Relaxed structures from a DFT study of interstitial C near the interface of Al2O3 on 4H-SiC(0001)

They can include metastable forms and reference structures, such as a clean host or a free molecule. Learned potentials proposed many of the starting structures, and made any amorphous part.

A periodic cell (Al50C76H4O81Si75, charge +1, net moment 1 μB), relaxed in r2SCAN:
286
Lattice="11.0974 0 0 -0.4268 11.0892 0 0.2194 0.2714 24.2736" pbc="T T T"
C 8.17 0.842 0.121
C 10.323 3.147 0.237
C 7.303 3.801 0.187
C 6.535 6.769 0.221
C 0.416 8.253 0.195
C 5.558 9.692 0.198
C 0.028 0.169 0.283
C 5.171 1.537 0.332
C 2.185 2.367 0.347
C 1.292 5.317 0.349
C 8.679 8.989 0.262
C 2.573 10.578 0.347
C 9.452 6.04 0.417
C 3.364 7.734 0.453
Si 6.495 0.313 0.815
Si 8.606 2.57 0.785
Si 6.914 8.521 0.806
Si 0.428 1.892 0.909
Si 5.67 3.235 0.86
Si 7.732 5.504 0.903
Si 4.827 6.642 0.939
Si 1.652 7.096 0.93
Si 0.844 9.963 0.863
Si 8.992 10.756 0.884
Si 3.479 1.152 1.016
Si 2.538 4.071 0.978
Si 9.9 7.759 0.988
Si 3.917 9.398 1.013
Si 10.691 4.804 1.054
C 6.463 0.361 2.738
C 8.593 2.581 2.721
C 5.59 3.342 2.742
C 6.899 8.511 2.728
C 3.464 1.135 2.849
C 0.486 1.871 2.792
C 2.626 4.096 2.811
C 7.728 5.533 2.784
C 4.738 6.315 2.755
C 1.729 7.036 2.808
C 9.87 7.767 2.843
C 0.898 9.992 2.766
C 9.012 10.729 2.773
C 10.713 4.808 2.882
C 3.888 9.293 2.851
Si 1.744 0.62 3.431
Si 9.861 1.364 3.409
Si 6.896 2.087 3.378
Si 3.906 2.856 3.446
Si 8.992 4.292 3.437
Si 6.029 5.059 3.401
Si 3.027 5.832 3.426
Si 8.155 7.268 3.418
Si 5.192 8.053 3.429
Si 2.168 8.767 3.44
Si 10.289 9.501 3.429
Si 7.313 10.233 3.404
Si 0.897 3.575 3.466
Si 0.04 6.54 3.484
Si 4.343 10.999 3.459
C 1.755 0.61 5.311
C 9.865 1.358 5.301
C 6.876 2.09 5.278
C 3.897 2.842 5.319
C 0.914 3.57 5.333
C 9.003 4.3 5.318
C 6.017 5.053 5.288
C 3.04 5.798 5.308
C 0.049 6.527 5.347
C 8.151 7.265 5.304
C 5.176 8.011 5.305
C 2.181 8.747 5.321
C 10.294 9.492 5.311
C 7.305 10.22 5.294
C 4.324 10.974 5.326
Si 6.459 0.364 5.935
Si 3.462 1.109 5.942
Si 0.477 1.838 5.944
Si 8.577 2.579 5.938
Si 5.609 3.327 5.933
Si 7.727 5.54 5.937
Si 4.747 6.282 5.941
Si 9.86 7.765 5.944
Si 6.881 8.499 5.944
Si 3.891 9.242 5.948
Si 0.901 9.975 5.948
Si 9.011 10.719 5.933
Si 2.618 4.07 5.953
Si 10.715 4.797 5.956
Si 1.757 7.02 5.96
C 6.45 0.35 7.808
C 3.463 1.097 7.813
C 0.481 1.827 7.819
C 8.571 2.569 7.819
C 5.61 3.32 7.811
C 2.617 4.054 7.829
C 10.717 4.783 7.828
C 7.733 5.535 7.811
C 4.747 6.272 7.819
C 1.76 6.999 7.835
C 9.862 7.755 7.811
C 6.873 8.488 7.818
C 3.892 9.227 7.828
C 0.908 9.957 7.819
C 9.01 10.709 7.81
Si 8.146 0.837 8.449
Si 5.177 1.589 8.434
Si 10.285 3.049 8.443
Si 10.725 11.182 8.447
Si 2.191 2.325 8.454
Si 7.311 3.823 8.468
Si 4.329 4.545 8.456
Si 1.327 5.27 8.472
Si 9.44 6.031 8.454
Si 6.458 6.758 8.466
Si 3.467 7.499 8.467
Si 0.472 8.229 8.458
Si 8.579 8.98 8.451
Si 5.601 9.715 8.472
Si 2.609 10.461 8.459
C 8.128 0.818 10.337
C 5.176 1.588 10.298
C 10.275 3.022 10.313
C 4.329 4.527 10.348
C 9.454 6.031 10.32
C 6.46 6.745 10.341
C 0.479 8.207 10.34
C 8.574 8.973 10.32
C 10.731 11.158 10.325
C 2.199 2.316 10.353
C 7.319 3.828 10.38
C 1.323 5.24 10.372
C 3.458 7.485 10.355
C 5.593 9.703 10.372
C 2.611 10.457 10.351
Si 3.485 1.091 10.947
Si 0.477 1.801 10.911
Si 8.564 2.537 10.899
Si 5.617 3.297 10.942
Si 9.004 10.685 10.913
Si 6.415 0.341 10.981
Si 2.624 4.035 10.95
Si 10.682 4.755 10.96
Si 7.775 5.576 11.034
Si 4.762 6.261 10.961
Si 1.746 6.962 10.958
Si 9.857 7.751 10.957
Si 6.875 8.46 11.008
Si 3.886 9.208 10.962
Si 0.912 9.921 10.962
H 0.512 1.759 12.385
O 10.546 4.641 12.539
H 4.733 6.233 12.45
O 9.085 10.728 12.547
O 6.218 0.432 12.623
O 3.618 1.15 12.619
O 8.461 2.449 12.556
O 5.597 3.173 12.611
O 2.775 4.001 12.626
O 1.805 6.912 12.604
O 9.746 7.893 12.605
O 6.907 8.322 12.603
O 3.798 9.301 12.606
O 0.912 9.727 12.604
O 7.953 5.736 12.655
Al 4.274 10.869 13.51
Al 4.003 2.828 13.558
Al 8.086 7.404 13.552
Al 6.901 2.262 13.702
Al 9.354 4.001 13.67
Al 2.022 8.447 13.655
Al 10.151 9.393 13.686
Al 9.583 0.982 13.792
Al 2.566 5.318 13.959
O 10.34 2.549 14.172
O 10.474 11.052 14.454
O 7.97 0.974 14.598
O 5.079 1.786 14.613
O 7.714 3.693 14.559
O 8.689 8.866 14.608
O 2.737 10.064 14.614
O 3.932 4.272 14.734
O 2.89 6.98 14.686
O 0.481 8.702 14.718
O 2.048 1.573 14.881
O 1.262 4.447 14.947
Al 1.106 10.947 14.852
Al 0.729 2.693 15.087
O 9.734 5.136 15.051
O 5.171 10.392 15.135
O 7.63 6.757 15.218
Al 7.913 5.058 15.697
Al 6.701 11.119 15.768
Al 0.116 5.396 15.936
Al 3.854 9.491 16.044
Al 8.17 8.319 16.215
Al 4.729 1.238 16.257
Al 4.442 4.259 16.416
Al 2.853 7.038 16.44
Al 0.369 8.521 16.52
O 0.953 6.793 16.555
O 0.636 10.525 16.605
O 11.018 2.24 16.674
O 6.219 4.268 16.715
O 4.544 7.899 16.752
O 2.305 8.733 16.816
O 6.392 1.3 16.887
O 7.39 9.961 16.876
O 4.017 2.635 17.138
O 9.741 8.445 17.11
O 3.511 10.952 17.08
O 3.229 5.394 17.19
O 8.816 4.911 17.318
Al 0.29 0.764 17.551
O 0.311 4.587 17.569
Al 6.877 2.874 17.666
Al 10.027 3.437 17.735
O 7.338 7.399 17.657
Al 1.952 10.224 17.878
O 8.543 2.456 18.049
Al 5.644 7.644 18.142
Al 1.878 4.97 18.302
Al 8.567 6.327 18.347
O 1.889 0.846 18.435
O 9.698 11.105 18.539
Al 3.256 1.956 18.586
Al 7.094 10.236 18.633
O 0.586 8.966 18.667
O 5.558 9.371 18.848
Al 9.874 8.981 18.949
O 2.33 3.403 19.169
O 10.595 2.577 19.281
O 6.158 3.369 19.332
O 5.352 6.349 19.283
O 9.771 7.134 19.347
O 2.843 9.502 19.288
Al 9.195 1.335 19.399
O 4.59 1.022 19.479
O 1.685 6.275 19.49
O 7.344 0.727 19.553
Al 1.799 8.077 19.623
O 8.148 9.244 19.573
Al 4.316 10.32 19.619
O 8.062 5.438 19.795
Al 6.355 5.093 19.904
Al 0.961 2.806 20.165
Al 6.006 1.912 20.36
Al 9.371 6.275 20.883
O 10.13 9.503 20.926
O 1.53 1.335 21.032
O 9.658 0.942 21.156
O 0.681 4.202 21.193
O 2.613 7.76 21.222
Al 1.491 5.887 21.328
Al 8.428 9.171 21.356
O 4.331 10.108 21.395
O 4.395 2.408 21.547
Al -0.212 11.126 21.52
O 3.29 5.313 21.57
O 11.029 6.926 21.62
O 8.216 7.392 21.703
O 7.248 2.291 21.765
O 6.42 5.098 21.779
O 1.125 9.784 21.822
O 5.556 7.835 21.911
O 9.258 4.719 22.026
O 7.169 10.326 21.964
Al 2.957 1.377 22.101
Al 4.005 6.908 22.07
Al 2.783 9.43 22.142
Al 8.322 0.89 22.357
Al 3.832 3.864 22.41
Al 7.66 3.941 22.458
Al 6.803 6.759 22.508
Al -0.095 8.569 22.465
Al 5.646 9.586 22.495
Al 10.855 4.242 22.73
O 2.514 2.762 23.139
O 9.317 9.211 23.125
O 2.901 11.05 23.136
O 11.261 0.635 23.157
O 1.174 5.38 23.215
O 3.502 8.224 23.305
H 5.367 1.809 23.512
H 9.718 6.345 23.602
C 4.57 5.763 23.847
C 4.476 4.475 24.227

A periodic cell (Al50C76H4O81Si75, charge +1, net moment 1 μB), relaxed in r2SCAN:
286
Lattice="11.0974 0 0 -0.4268 11.0892 0 0.2194 0.2714 24.2736" pbc="T T T"
C 8.179 0.773 0.105
C 5.637 9.641 0.105
C 2.541 10.547 0.146
C 10.287 3.016 0.227
C 7.299 3.711 0.219
C 4.283 4.335 0.218
C 6.447 6.615 0.221
C 0.459 8.139 0.236
C 8.688 8.866 0.228
C 0.041 0.046 0.279
C 5.176 1.471 0.302
C 3.338 6.927 0.324
C 2.18 2.323 0.361
C 1.221 5.114 0.4
C 9.441 5.933 0.434
Si 6.51 0.253 0.789
Si 8.584 2.478 0.799
Si 6.885 8.366 0.759
Si 3.947 9.399 0.762
Si 0.875 9.87 0.849
Si 8.989 10.643 0.839
Si 3.467 1.083 0.938
Si 0.437 1.794 0.883
Si 5.617 3.194 0.861
Si 7.714 5.41 0.907
Si 4.806 6 0.879
Si 1.59 6.856 0.936
Si 2.614 3.995 1.028
Si 9.898 7.65 0.998
Si 10.644 4.656 1.072
C 6.464 0.251 2.707
C 8.586 2.476 2.731
C 6.9 8.399 2.683
C 3.868 9.145 2.651
C 0.911 9.888 2.743
C 9.014 10.624 2.739
C 3.46 1.014 2.789
C 0.48 1.762 2.774
C 5.602 3.214 2.763
C 7.723 5.427 2.794
C 4.754 6.143 2.762
C 1.728 6.901 2.801
C 9.871 7.662 2.844
C 2.607 3.975 2.863
C 10.698 4.689 2.897
Si 5.18 7.901 3.321
Si 1.749 0.518 3.406
Si 9.859 1.259 3.394
Si 6.886 1.976 3.378
Si 3.909 2.738 3.439
Si 8.981 4.186 3.449
Si 6.031 4.931 3.431
Si 3.043 5.7 3.444
Si 8.147 7.162 3.408
Si 2.175 8.648 3.374
Si 10.293 9.402 3.407
Si 7.31 10.118 3.368
Si 4.332 10.862 3.371
Si 0.896 3.464 3.473
Si 0.034 6.425 3.485
C 5.169 7.915 5.243
C 1.757 0.518 5.294
C 9.867 1.262 5.292
C 6.879 1.985 5.281
C 3.9 2.733 5.317
C 0.907 3.47 5.342
C 9 4.205 5.329
C 6.024 4.949 5.312
C 3.041 5.7 5.322
C 0.048 6.432 5.348
C 8.15 7.173 5.298
C 2.19 8.649 5.275
C 10.299 9.402 5.295
C 7.308 10.122 5.269
C 4.32 10.859 5.267
Si 6.455 0.26 5.91
Si 3.468 1.004 5.921
Si 0.477 1.743 5.941
Si 8.578 2.48 5.938
Si 5.612 3.224 5.935
Si 2.618 3.969 5.948
Si 7.729 5.449 5.941
Si 4.752 6.195 5.928
Si 1.762 6.93 5.946
Si 9.86 7.677 5.934
Si 6.872 8.406 5.916
Si 3.895 9.14 5.912
Si 0.911 9.881 5.924
Si 9.01 10.627 5.919
Si 10.714 4.701 5.96
C 6.446 0.263 7.799
C 3.471 1.012 7.806
C 0.485 1.746 7.822
C 8.577 2.488 7.824
C 5.616 3.238 7.816
C 2.622 3.973 7.827
C 10.722 4.707 7.836
C 7.742 5.462 7.816
C 4.755 6.201 7.817
C 1.765 6.927 7.828
C 9.867 7.683 7.809
C 6.871 8.409 7.807
C 3.892 9.147 7.811
C 0.915 9.877 7.81
C 9.009 10.631 7.804
Si 8.141 0.76 8.448
Si 5.181 1.509 8.435
Si 10.289 2.973 8.45
Si 4.334 4.471 8.445
Si 8.579 8.908 8.447
Si 10.727 11.104 8.437
Si 2.199 2.246 8.451
Si 7.32 3.751 8.462
Si 1.337 5.199 8.462
Si 9.445 5.963 8.454
Si 6.465 6.684 8.467
Si 3.471 7.427 8.461
Si 0.479 8.154 8.455
Si 5.596 9.632 8.466
Si 2.616 10.386 8.456
C 8.12 0.76 10.349
C 5.184 1.529 10.31
C 10.279 2.967 10.333
C 4.336 4.47 10.338
C 9.467 5.985 10.321
C 8.578 8.921 10.327
C 10.733 11.096 10.32
C 2.206 2.26 10.361
C 7.332 3.78 10.372
C 1.34 5.189 10.363
C 6.475 6.683 10.356
C 3.463 7.426 10.363
C 0.492 8.146 10.351
C 5.584 9.628 10.378
C 2.616 10.406 10.367
Si 0.483 1.74 10.912
Si 8.557 2.486 10.909
Si 5.634 3.251 10.921
Si 10.704 4.714 10.947
Si 9.004 10.641 10.92
Si 6.404 0.266 11
Si 3.495 1.052 10.975
Si 2.632 3.985 10.95
Si 7.8 5.522 11.044
Si 4.771 6.199 10.956
Si 1.76 6.901 10.972
Si 9.868 7.707 10.969
Si 6.881 8.403 11.011
Si 3.876 9.147 10.981
Si 0.911 9.867 10.958
H 0.522 1.683 12.387
H 4.733 6.172 12.449
O 10.618 4.689 12.531
O 6.164 0.288 12.627
O 8.429 2.45 12.569
O 5.632 3.204 12.594
O 2.782 4.012 12.63
O 1.851 6.863 12.64
O 9.772 7.896 12.624
O 6.93 8.274 12.611
O 3.719 9.25 12.647
O 0.89 9.68 12.61
O 9.104 10.745 12.557
O 3.636 1.158 12.657
O 8.04 5.681 12.678
Al 4.229 10.843 13.501
Al 4.046 2.946 13.56
Al 8.15 7.438 13.567
Al 9.365 4.166 13.654
Al 2.042 8.502 13.681
Al 10.2 9.464 13.688
Al 9.582 1.077 13.756
Al 6.926 2.422 13.783
Al 2.559 5.46 13.913
O 10.339 2.66 14.111
O 10.493 11.148 14.447
O 7.973 1.066 14.607
O 7.764 3.812 14.616
O 8.749 8.921 14.621
O 5.167 2.018 14.652
O 3.956 4.458 14.7
O 2.861 7.124 14.747
O 2.74 10.183 14.674
O 0.515 8.811 14.805
O 2.038 1.693 14.932
O 1.283 4.589 14.948
Al 1.101 11.069 14.929
Al 0.714 2.835 15.042
O 9.778 5.287 15.044
O 7.632 6.86 15.241
O 5.111 10.598 15.23
Al 7.957 5.188 15.747
Al 6.711 11.249 15.803
Al 0.159 5.544 15.954
Al 4.761 1.362 16.239
Al 8.174 8.423 16.216
Al 3.822 9.662 16.152
Al 4.46 4.431 16.382
Al 2.866 7.202 16.506
O 10.927 2.412 16.599
Al 0.403 8.671 16.621
O 0.991 6.935 16.67
O 0.62 10.679 16.686
O 6.239 4.434 16.755
O 4.563 8.031 16.764
O 6.409 1.429 16.915
O 7.422 10.061 16.872
O 2.352 8.919 16.988
O 4.036 2.806 17.06
O 9.73 8.477 17.195
O 3.528 11.133 17.229
O 8.917 5.153 17.332
O 3.268 5.563 17.268
Al 0.225 0.985 17.534
O 0.358 4.706 17.577
Al 6.839 3.003 17.697
Al 10.023 3.614 17.708
O 7.317 7.506 17.705
O 8.521 2.679 18.055
Al 1.899 10.462 18.061
Al 5.642 7.84 18.157
O 1.808 1.192 18.381
Al 1.877 5.137 18.357
Al 8.727 6.607 18.353
Al 3.27 2.187 18.51
O 9.658 11.238 18.528
O 0.626 9.128 18.685
Al 7.153 10.342 18.653
O 5.531 9.57 18.773
Al 9.894 9.231 19.005
O 10.615 2.646 19.182
O 2.382 3.595 19.194
O 4.672 1.43 19.396
Al 9.131 1.511 19.37
O 6.215 3.57 19.366
O 7.406 0.824 19.517
O 5.367 6.532 19.479
O 9.898 7.339 19.49
Al 4.393 10.738 19.462
O 8.154 9.29 19.599
O 1.554 6.263 19.716
O 2.676 10.459 19.695
O 8.165 5.628 19.753
Al 6.508 5.222 19.925
Al 1.463 8.063 19.853
Al 0.997 2.834 20.049
O 3.251 8.155 20.151
Al 5.871 2.216 20.49
Al 9.4 6.323 20.949
Al 4.302 7.019 20.897
O 10.158 9.84 20.869
O 1.47 1.418 21.038
O 9.598 1.278 21.198
O 0.652 4.102 21.217
O 4.624 10.453 21.247
O 1.273 8.956 21.424
Al 8.539 9.205 21.392
Al 2.911 9.686 21.377
Al 11.109 0.344 21.484
Al 1.458 5.706 21.485
O 4.388 2.68 21.593
O 3.378 5.593 21.638
O 8.214 7.43 21.729
O 7.162 2.37 21.803
O 6.432 5.172 21.768
O 11.008 6.798 21.771
O 5.594 7.908 21.843
O 9.221 4.693 22.02
O 7.312 10.381 21.956
Al 2.94 1.565 22.081
Al 8.246 0.979 22.357
Al 5.74 9.68 22.371
Al 7.629 3.984 22.525
Al 6.785 6.816 22.546
Al 3.937 4.153 22.629
Al 0.042 8.446 22.598
O 3.323 8.439 22.643
Al 10.787 4.122 22.733
O 2.733 11.071 22.891
O 0.363 0.348 23.132
O 9.432 9.112 23.09
O 2.577 2.895 23.176
O 1.166 5.197 23.253
H 5.377 1.763 23.482
H 9.711 6.236 23.62
C 3.643 8.315 23.857

A periodic cell (Al50C76H4O81Si75, charge +2), relaxed in r2SCAN:
286
Lattice="11.0974 0 0 -0.4268 11.0892 0 0.2194 0.2714 24.2736" pbc="T T T"
C 8.168 0.756 0.111
C 5.555 9.589 0.123
C 10.312 3.026 0.202
C 7.306 3.717 0.219
C 4.284 4.405 0.203
C 6.469 6.622 0.222
C 0.444 8.203 0.244
C 5.173 1.491 0.318
C 8.643 8.873 0.263
C 2.586 10.478 0.256
C -0.361 11.082 0.266
C 2.216 2.315 0.358
C 1.272 5.184 0.368
C 9.461 5.947 0.412
C 3.462 7.329 0.487
Si 6.479 0.24 0.8
Si 0.462 1.79 0.825
Si 8.593 2.481 0.794
Si 6.865 8.369 0.79
Si 5.617 3.224 0.867
Si 7.736 5.415 0.903
Si 4.836 6.045 0.89
Si 3.942 9.315 0.931
Si 0.907 9.88 0.949
Si 8.984 10.641 0.855
Si 3.49 1.059 0.993
Si 2.628 4.014 1.016
Si 10.68 4.683 1.048
Si 1.562 6.931 0.96
Si 9.887 7.665 0.995
C 6.462 0.257 2.717
C 0.487 1.751 2.736
C 8.595 2.484 2.721
C 6.893 8.408 2.706
C 9.019 10.631 2.746
C 3.472 1.036 2.834
C 5.604 3.234 2.764
C 7.733 5.439 2.788
C 4.755 6.168 2.763
C 1.736 6.929 2.808
C 9.875 7.674 2.843
C 3.88 9.163 2.771
C 0.919 9.898 2.807
C 2.612 3.991 2.852
C 10.71 4.701 2.876
Si 1.757 0.536 3.434
Si 9.867 1.267 3.391
Si 6.892 1.99 3.377
Si 8.992 4.197 3.44
Si 6.038 4.946 3.432
Si 3.045 5.71 3.449
Si 8.153 7.173 3.416
Si 5.192 7.911 3.383
Si 2.177 8.663 3.442
Si 10.293 9.41 3.432
Si 7.312 10.129 3.383
Si 4.341 10.892 3.428
Si 3.914 2.759 3.454
Si 0.901 3.466 3.455
Si 0.033 6.434 3.487
C 1.76 0.533 5.313
C 9.873 1.273 5.288
C 6.883 1.998 5.279
C 3.904 2.752 5.327
C 0.91 3.477 5.327
C 9.006 4.216 5.32
C 6.027 4.965 5.31
C 3.043 5.714 5.323
C 0.054 6.442 5.348
C 8.155 7.185 5.302
C 5.176 7.923 5.279
C 2.191 8.659 5.316
C 10.299 9.412 5.311
C 7.311 10.134 5.279
C 4.326 10.877 5.304
Si 6.463 0.276 5.928
Si 3.47 1.024 5.942
Si 0.478 1.757 5.949
Si 8.583 2.492 5.936
Si 5.617 3.239 5.939
Si 7.734 5.461 5.941
Si 4.754 6.203 5.944
Si 9.864 7.687 5.944
Si 6.88 8.418 5.934
Si 3.9 9.153 5.944
Si 0.909 9.896 5.947
Si 9.013 10.64 5.929
Si 2.618 3.981 5.952
Si 10.718 4.709 5.957
Si 1.764 6.938 5.965
C 6.45 0.277 7.809
C 3.471 1.027 7.819
C 0.485 1.76 7.825
C 8.58 2.499 7.819
C 5.618 3.25 7.817
C 2.62 3.985 7.827
C 10.724 4.717 7.832
C 7.744 5.473 7.813
C 4.755 6.21 7.824
C 1.765 6.936 7.839
C 9.87 7.693 7.814
C 6.876 8.421 7.817
C 3.894 9.16 7.83
C 0.915 9.89 7.825
C 9.011 10.645 7.81
Si 5.183 1.522 8.442
Si 4.333 4.481 8.448
Si 10.727 11.119 8.446
Si 8.144 0.773 8.454
Si 2.197 2.26 8.459
Si 10.29 2.985 8.45
Si 7.323 3.763 8.46
Si 1.337 5.209 8.467
Si 9.447 5.973 8.454
Si 6.467 6.693 8.47
Si 3.472 7.436 8.473
Si 0.48 8.165 8.466
Si 8.582 8.919 8.453
Si 5.6 9.645 8.477
Si 2.616 10.4 8.471
C 5.183 1.541 10.313
C 10.278 2.979 10.331
C 4.335 4.48 10.337
C 9.467 5.995 10.32
C 8.578 8.931 10.329
C 10.731 11.11 10.326
C 8.119 0.772 10.35
C 2.203 2.273 10.365
C 7.334 3.791 10.365
C 1.339 5.2 10.364
C 6.475 6.691 10.355
C 3.463 7.435 10.37
C 0.491 8.158 10.359
C 5.584 9.639 10.383
C 2.615 10.419 10.378
Si 0.481 1.754 10.916
Si 8.557 2.498 10.904
Si 5.636 3.264 10.912
Si 10.705 4.724 10.945
Si 9.001 10.652 10.918
Si 6.403 0.277 11.003
Si 3.493 1.067 10.979
Si 2.631 3.997 10.951
Si 7.799 5.53 11.038
Si 4.771 6.208 10.96
Si 1.758 6.911 10.976
Si 9.866 7.716 10.971
Si 6.878 8.412 11.01
Si 3.875 9.156 10.985
Si 0.908 9.88 10.966
H 0.518 1.697 12.391
O 10.621 4.696 12.528
H 4.737 6.178 12.452
O 6.156 0.298 12.63
O 8.428 2.463 12.564
O 5.642 3.227 12.582
O 2.782 4.026 12.628
O 1.845 6.872 12.643
O 9.759 7.903 12.626
O 6.916 8.276 12.609
O 3.717 9.257 12.648
O 0.879 9.695 12.616
O 9.09 10.752 12.554
O 3.635 1.178 12.663
O 8.038 5.682 12.674
Al 4.066 2.981 13.544
Al 4.212 10.849 13.485
Al 9.358 4.172 13.637
Al 8.136 7.434 13.554
Al 9.568 1.092 13.746
Al 2.022 8.508 13.684
Al 10.163 9.477 13.681
Al 6.921 2.434 13.772
Al 2.551 5.473 13.913
O 10.33 2.67 14.106
O 10.458 11.154 14.45
O 7.962 1.079 14.598
O 5.182 2.056 14.643
O 7.761 3.816 14.609
O 8.709 8.931 14.61
O 3.96 4.479 14.688
O 2.711 10.18 14.661
O 2.83 7.135 14.762
O 0.476 8.829 14.802
O 1.277 4.583 14.941
Al 1.065 11.053 14.921
O 2.008 1.672 14.965
Al 0.704 2.833 15.034
O 9.764 5.307 15.016
O 7.597 6.862 15.231
O 5.075 10.63 15.232
Al 7.953 5.193 15.726
Al 6.697 11.257 15.78
Al 0.142 5.533 15.934
Al 3.771 9.681 16.141
Al 4.755 1.357 16.203
Al 8.103 8.424 16.182
Al 4.467 4.436 16.365
Al 2.832 7.212 16.524
O 10.895 2.425 16.595
Al 0.358 8.642 16.602
O 6.248 4.438 16.746
O 0.944 6.928 16.66
O 0.555 10.683 16.694
O 4.52 8.066 16.773
O 6.401 1.416 16.918
O 7.42 10.089 16.864
O 4.046 2.806 17.036
O 2.287 8.928 16.953
O 3.273 5.563 17.244
O 9.656 8.442 17.176
O 3.466 11.17 17.198
O 8.936 5.184 17.304
Al 0.21 1.013 17.52
O 0.367 4.689 17.56
Al 6.836 2.998 17.665
Al 10.024 3.631 17.711
O 7.287 7.539 17.701
Al 1.816 10.384 18.027
O 8.52 2.699 18.059
Al 5.598 7.851 18.162
Al 1.903 5.093 18.323
Al 8.742 6.665 18.285
O 1.749 1.202 18.434
Al 3.275 2.133 18.456
O 9.631 11.266 18.534
Al 7.116 10.39 18.632
O 0.504 9.101 18.686
O 5.531 9.603 18.752
Al 9.807 9.385 18.868
O 10.615 2.646 19.209
O 2.421 3.56 19.167
O 4.668 1.414 19.389
Al 9.115 1.56 19.389
O 6.253 3.54 19.352
O 5.478 6.456 19.421
Al 4.364 10.738 19.423
O 7.393 0.861 19.545
O 9.914 7.4 19.474
O 8.15 9.355 19.588
O 2.657 10.415 19.558
O 8.248 5.625 19.694
O 1.551 6.204 19.655
Al 6.603 5.175 19.887
Al 1.059 2.757 20.014
Al 0.566 7.715 19.966
O 3.435 8.016 19.998
Al 5.904 2.184 20.46
Al 4.387 6.876 20.777
Al 2.838 9.348 20.922
Al 9.372 6.26 20.96
O 10.134 9.858 20.973
O 1.495 1.374 21.115
O 9.587 1.286 21.247
O 0.732 3.993 21.239
O 4.468 10.344 21.212
O 1.194 8.835 21.315
Al 1.509 5.622 21.404
Al 8.477 9.203 21.391
Al 11.104 0.404 21.47
O -0.048 6.66 21.495
O 4.439 2.629 21.604
O 3.418 5.539 21.603
O 6.478 5.161 21.736
O 8.176 7.415 21.663
O 7.167 2.36 21.81
O 5.503 7.843 21.904
O 7.209 10.369 21.94
O 9.226 4.671 22.016
Al 3.027 1.485 22.138
Al 8.198 0.954 22.37
Al 5.627 9.66 22.361
Al 7.638 3.966 22.532
Al 6.776 6.803 22.544
Al 3.968 4.109 22.616
O 3.141 8.474 22.562
Al 10.821 4.142 22.707
Al 0.011 9.067 22.672
O 9.292 9.087 23.115
O -0.017 10.974 23.093
O 2.784 11.106 23.089
O 2.628 2.877 23.176
O 1.18 5.271 23.223
H 5.357 1.772 23.498
H 9.744 6.288 23.599
C 3.446 7.984 23.567
